When a Zr adatom on Rh(100) is calculated with r2SCAN+rVV10 (remark: the program warned about an electronic state), the adatom–Rh bond length (shortest) at the most stable site is 2.51 Å, the adsorption height at the most stable site, measured from the clean surface's topmost atom is 1.70 Å, the q_Bader at the most stable adsorption site is 1.41 e and the absolute Hirshfeld spin moment of the adatom at its most stable site is 0.00 Bohr magnetons.